crystal, symmetry, theory, remark, result, experiment
CsRbSn2Cl6, P4/mmm, DFT-PBE, -, harmonic mean of the directional hole effective masses 0.110 m0, -
PbSi3C2Ge2, #156, SCAN, doubtful: it includes the strain energy of another functional's geometry, formation energy per atom 0.24 eV per atom, -
wurtzite gallium monophosphide, #186, DFT-PBEsol, -, B0 84 GPa, GaP (F-43m): bulk modulus 88.3 GPa
Al3LuLa2O9, #65, MACE-MPA-0 (machine-learned potential), -, formation energy per atom -3.40 eV per atom, -